DFT results

compound	symmetry	case	theory	result
LiNa₃S₄	P3m1	(0001) biaxial strain, ε = +1%	GGA-PBEsol	length of lattice vector a 4.388 Å; cell length c 19.83 Å; density ρ 2.050 g cm⁻³; mean nearest-neighbour distance 2.494 Å; minimum first-shell coordination distance d_min of Na 2.755 Å; longest Na bond length in the first coordination shell 2.921 Å
SnGe₂Sb₂Te₆	R3m	-	r²SCAN+rVV10	length of lattice vector a 4.257 Å; cell length c 64.56 Å; density ρ 6.260 g cm⁻³; mean nearest-neighbour distance 2.940 Å